Computed values

## ordered Ge0.375Si0.625 (Cmm2, No. 35), neutral antisite silicon on the germanium sublattice (Si_Ge) (next to 1 Ge and 3 Si), 32-atom cell, Ge-rich growth conditions
optB86b-vdW results
remark: doubtful: it includes the strain energy of another functional's geometry
formation energy: -0.12 eV

## orthorhombic MgSiN2 (Pna21), neutral Si vacancy, 32-atom cell, from the pure elements
DFT-PBE results
remark: doubtful: it includes the strain energy of another functional's geometry
formation energy: 11.35 eV

## ordered In0.5Al0.5Sb (P-4m2, No. 115), neutral antisite indium on the aluminum sublattice (In_Al), 32-atom cell, μ_i = μ_i(pure element)
PET-OMAD-S (machine-learned potential) results
formation energy: 0.08 eV

## ordered InAs0.75Sb0.25 (Cm, No. 8), neutral hydrogen at an interstitial site (H_i), 32-atom cell, μ_i = μ_i(pure element)
DFT-PBEsol results
remark: doubtful
formation energy: 1.13 eV